DFT results

crystal; space group; case; functional; fraction of incident light absorbed by the unsupported film at 589 nm [%]; fraction of incident light absorbed by the unsupported film at 193 nm [%]
Ga3NP2 (100) surface; I-4m2; film 7.3 angstroms in thickness; SCAN+rVV10; 1.174; 19.54